Calculated properties

[HSE06-D3(BJ)//r2SCAN+rVV10] HfF4(100), reaction Hf* + 4 F* → Hf vacancy + HfF4(g) at a top Hf atom (originally bonded to 6 F), 1.52 nm² cell (remark: not checked against measurements): desorption energy of the etch product = 3.23 eV
[RPBE//r2SCAN+rVV10] amorphous Al2O3 with 7.2 F/nm², reaction Al(hfac)3* → Al vacancy + Al(hfac)3(g) at a top Al atom (originally bonded to 2 O and 2 F), lateral cell area of 1.11 nm² (remark: not checked against measurements; a state may be metastable; crowded by its periodic images; one patch of a glass that a learned potential made; the surface is metastable, as it has a lower form): desorption energy of the etch product = -1.96 eV
[rev-vdW-DF2//r2SCAN+rVV10] (100) surface of HfF4 with one extra HfF4 unit, reaction Hf(py)* + 4 F* → HfF4(py)(g) (py = pyridine) at the added Hf atom (originally bonded to 6 F), lateral cell area of 1.52 nm² (remark: not checked against measurements): desorption energy of the etch product = 1.85 eV
[RPBE//r2SCAN+rVV10] fluorinated monoclinic HfO2(-111), with 18.3 F per nm², reaction Hf(acnac)2* + 2 F* → Hf vacancy + HfF2(acnac)2(g) (acnac = 4-iminopent-2-en-2-olate) at a top Hf atom (originally bonded to already come out onto the surface, 6.3 Å from its site, and has 6 F), in a rebuilt form of the surface, 1.31 nm² cell (remark: not checked against measurements; the surface has many rebuilt forms, and lower ones may exist; the surface is metastable, as it has a lower form): desorption energy of the etch product = 0.58 eV
[HSE06-D3(BJ)//r2SCAN+rVV10] YF3(010) surface, reaction Y(TMEDA)* + 3 F* → Y vacancy + YF3(TMEDA)(g) (TMEDA = tetramethylethylenediamine) at a top Y atom (originally bonded to 8 F), lateral cell area of 1.66 nm² (remark: not checked against measurements): desorption energy of the etch product = 5.05 eV
[HSE06-D3(BJ)//r2SCAN+rVV10] δ-ZnCl2(100) surface, reaction Zn(CH3)2* → Zn vacancy + Zn(CH3)2(g) at a top Zn atom (originally bonded to 4 Cl), lateral cell area of 1.82 nm² (remark: not checked against measurements; a state may be metastable): desorption energy of the etch product = 1.27 eV
[HSE06-D3(BJ)//r2SCAN+rVV10] glassy GaF3, reaction Ga(hfac)2* + F* → Ga vacancy + GaF(hfac)2(g) at a top Ga atom (originally bonded to 5 F), lateral cell area of 1.39 nm² (remark: not checked against measurements; crowded by its periodic images; one site of one small amorphous model): desorption energy of the etch product = 2.24 eV
[r2SCAN+rVV10] Rh(111) with an adatom, reaction Rh(HCOO)2* → Rh(HCOO)2(g) at the added Rh atom (originally bonded to 3 Rh), lateral cell area of 1.55 nm² (remark: not checked against measurements; its electronic state is in doubt; r2SCAN+rVV10's magnetism here may be an artefact): desorption energy of the etch product = 3.85 eV